Simulation summary

AuGe₁₆F₃₁ (P1, #1) by r²SCAN+D4 -> formation energy -2.10 eV/atom
AlGe₈ (R3̄m, #166) by DFT (r2SCAN) -> formation energy 0.04 eV/atom
SrAgSeF (P4/nmm, #129) by r²SCAN+rVV10 -> formation energy -2.29 eV/atom
Hg₉O₂F₁₄ (P3̄, #147) by r²SCAN+rVV10 -> formation energy -1.46 eV/atom